DFT (r2SCAN) predicts that monoclinic PbSi4C3Ge2 in Cm (remark: without LO-TO splitting) has a highest-frequency Γ mode without LO–TO splitting of 829 cm^-1. MACE-MPA-0 (machine-learned potential) predicts that tetragonal Cu2SnGaP4 in I-4 (remark: without LO-TO splitting) has a highest-frequency Γ mode without LO–TO splitting of 287 cm^-1. PET-OMat-S (machine-learned potential) predicts that hexagonal MgGa2 in P6/mmm (remark: without LO-TO splitting) has a highest-frequency Γ mode without LO–TO splitting of 169 cm^-1. DFT-PBEsol predicts that cubic Cs2SrZnBr6 in Fm-3m (remark: without LO-TO splitting) has a highest-frequency Γ mode without LO–TO splitting of 179 cm^-1. r²SCAN+D3(BJ) gives ZrSn2S2Se4 in P3m1 (-2.4% uniaxial strain along [0001]) (remark: without LO-TO splitting) a highest-frequency Γ mode without LO–TO splitting of 323 cm^-1. DFT (r2SCAN) predicts that trigonal Ca3Cd2Cu2As4 in P-3m1 (remark: without LO-TO splitting) has a highest-frequency Γ mode without LO–TO splitting of 241 cm^-1. DFT (r2SCAN) gives rhombohedral Cu4SnAs10 in R3m (remark: without LO-TO splitting) a highest-frequency Γ mode without LO–TO splitting of 279 cm^-1. PET-OMat-S (machine-learned potential) gives Na2MnSnSTe3 in Cm (remark: without LO-TO splitting) a highest-frequency Γ mode without LO–TO splitting of 277 cm^-1. rVV10 gives triclinic AsF4 in P1 (at 6 GPa) (remark: without LO-TO splitting) a highest-frequency Γ mode without LO–TO splitting of 707 cm^-1. DFT (r2SCAN) gives tetragonal BeHg4Se5 in I-4 (+2% biaxial strain in the (001) plane, other dimensions held) (remark: without LO-TO splitting) a highest-frequency Γ mode without LO–TO splitting of 402 cm^-1. DFT-PBEsol predicts that trigonal RbCaSbI6 in P312 (+1.5% biaxial strain in the (0001) plane) (remark: without LO-TO splitting) has a highest-frequency Γ mode without LO–TO splitting of 184 cm^-1. PET-MAD-S 1.6 (machine-learned potential) predicts that antiperovskite Ti3AlC (+2.4% biaxial strain in the (001) plane) (remark: without LO-TO splitting) has a highest-frequency Γ mode without LO–TO splitting of 706 cm^-1.